First-principles data

1. Ti6NbAl5 (P2/m), at 4 GPa: PET-MAD-S 1.6 (machine-learned potential) volume 16 Å³ per atom
2. Ag2Te3 (Fdd2): MACE-MPA-0 (machine-learned potential) minimum optical phonon frequency ω_min at the Γ point (imaginary modes negative) 15.52 cm-1